When thermal ALD of CoSi2 on Si-terminated CoSi2(111) using Co(iPr-dad)2 followed by SiH3Cl (doses: 10 Pa for 2 s then 100 Pa for 10 s, with 5 s purges, iPr-dad: 1,4-diisopropyl-1,4-diazabutadiene) is calculated with a mean-field microkinetic model on r2SCAN+rVV10//rev-vdW-DF2 (worse than guessing on published processes) (remark: this model missed its lab check; growth from the precursor alone may be false; the model has no sink for the precursor's carbon, so any that stays limits growth; no growth of CoSi2, with solid Si3N4 favoured; that may be false, as this functional puts deposition too far uphill), the net Co gain per ALD cycle at a substrate temperature of 300 °C is 0.00 atoms/nm², the net Si gain per ALD cycle at a substrate temperature of 300 °C is 0.00 atoms/nm², the net Co gain per ALD cycle at a substrate temperature of 400 °C is 0.00 atoms/nm² and the net Si gain per ALD cycle at a substrate temperature of 400 °C is 0.00 atoms/nm².